Simulation summary

formula, space group, system, method, result
rhombohedral HgZnSSe, R3m, -, PET-MAD-S 1.6 (machine-learned potential), energy of formation -0.57 eV/atom
tetragonal Mn2NiIn3, P4/mmm, -, MACE-MPA-0 (machine-learned potential), bulk modulus 80 GPa
hexagonal MgZnSe2, P-6m2, -, PET-MAD-S 1.6 (machine-learned potential), elastic constant C44 28.14 GPa; Poisson's ratio (Hill average) 0.338; longitudinal speed of sound in a polycrystal 4.343 km/s; transverse speed of sound in a polycrystal 2.150 km/s; elastic Debye temperature 251.2 K
hexagonal TiC, P-6m2, at the lattice parameters of MoC, WC, density of states within about 0.2 eV of the Fermi level 0.216 states/eV per atom